Calculated properties

Calculations on GaAs (space group F-43m) (under a constant hydrostatic pressure of 8 GPa, in tension along [100], other stresses relaxed, stress and strain counted from the hydrostatic state) with r2SCAN meta-GGA yield a length of the most stretched Ga–As bond at 0% tensile strain of 2.383 Å, a length of the most stretched Ga–As bond at 1% tensile strain of 2.385 Å, a length of the most stretched Ga–As bond at 2.5% tensile strain of 2.389 Å, a length of the most stretched Ga–As bond at 5% tensile strain of 2.397 Å, a length of the most stretched Ga–As bond at 7.5% tensile strain of 2.407 Å and a length of the most stretched Ga–As bond at 10% tensile strain of 2.418 Å.